{"formula": "O24Pb23Sn", "sg": "Amm2", "xc": "HSE06+D3", "theoretical energy gap including spin-orbit interaction [eV]": 1.51, "density ρ [g/cm³]": 9.60, "ΔE vs. competing phases [meV/atom]": 16}
{"formula": "Be7Cd24O32Pb", "sg": "Cm", "xc": "HSE06", "theoretical energy gap including spin-orbit interaction [eV]": 1.11, "density ρ [g/cm³]": 6.64, "ΔE vs. competing phases [meV/atom]": 89}
{"formula": "Cu6S42Si5TiY18", "sg": "R3", "xc": "r²SCANh", "theoretical energy gap including spin-orbit interaction [eV]": 2.48, "density ρ [g/cm³]": 4.03, "ΔE vs. competing phases [meV/atom]": 7}
{"formula": "ZrTe7S8O32", "sg": "P1", "xc": "HSE06", "theoretical energy gap including spin-orbit interaction [eV]": 4.15, "density ρ [g/cm³]": 3.89, "ΔE vs. competing phases [meV/atom]": 121}
{"formula": "Ir6O36PrY17", "sg": "P1", "xc": "r²SCANh", "remark": "4f levels left out", "theoretical energy gap including spin-orbit interaction [eV]": 3.30}
{"formula": "Be15Hg16Te32Zn", "sg": "I-4", "xc": "HSEsol", "theoretical energy gap including spin-orbit interaction [eV]": 1.57, "density ρ [g/cm³]": 7.11, "ΔE vs. competing phases [meV/atom]": 16}
{"formula": "CaHg7Mg8S32Zn16", "sg": "P-42m", "xc": "r²SCANh", "theoretical energy gap including spin-orbit interaction [eV]": 2.76, "density ρ [g/cm³]": 4.40, "ΔE vs. competing phases [meV/atom]": 44}
{"formula": "O16SiZr7", "sg": "P1", "xc": "HSE06", "theoretical energy gap including spin-orbit interaction [eV]": 5.63}
{"formula": "Bi24Ga7BO48", "sg": "Cm", "xc": "r²SCANh", "theoretical energy gap including spin-orbit interaction [eV]": 3.13, "density ρ [g/cm³]": 8.47, "ΔE vs. competing phases [meV/atom]": 66}
{"formula": "Ca7O32RaZr12", "sg": "Cm", "xc": "HSE06", "theoretical energy gap including spin-orbit interaction [eV]": 5.31}
{"formula": "Cr15O88SeTa16", "sg": "R3m", "xc": "HSE06", "theoretical energy gap including spin-orbit interaction [eV]": 3.11}
{"formula": "ZrS2 (zirconium disulfide)", "sg": "P-3m1", "case": "temperature: 300, carriers: electrons, doping: 19", "xc": "r²SCAN's bands with HSE06+D3's correction to the gap (with spin-orbit coupling)", "theoretical energy gap including spin-orbit interaction [eV]": 1.37, "experiment": "band gap 1.68 eV (C6, indirect)"}
{"formula": "Al24GaN32Sc7", "sg": "Cmm2", "xc": "r²SCANh", "theoretical energy gap including spin-orbit interaction [eV]": 4.17, "density ρ [g/cm³]": 3.41, "ΔE vs. competing phases [meV/atom]": 185}
{"formula": "Cd8HgMg3Te12", "sg": "P1", "xc": "HSEsol", "theoretical energy gap including spin-orbit interaction [eV]": 1.41, "density ρ [g/cm³]": 5.55, "ΔE vs. competing phases [meV/atom]": 3}
{"formula": "CaBe8Cd7Ge16P32", "sg": "I-4", "xc": "r²SCANh", "theoretical energy gap including spin-orbit interaction [eV]": 1.72, "density ρ [g/cm³]": 3.97, "ΔE vs. competing phases [meV/atom]": 73}
{"formula": "Ga8Al7BiAs8P8", "sg": "P1", "xc": "HSEsol", "theoretical energy gap including spin-orbit interaction [eV]": 0.68, "density ρ [g/cm³]": 4.29, "ΔE vs. competing phases [meV/atom]": 93}